Simulation summary

An ordered monolayer of the thiol C7H8S (R-SH → RS* + ½ H2, R = benzyl) on bare NiAl(110) (4.33 molecules per nm², 2 per cell) was studied in r²SCAN+rVV10 on rev-vdW-DF2 geometries (remark: this kind of calculation missed its lab check; such changes were mostly too negative), where its change in work function on coating equals -1.50 eV.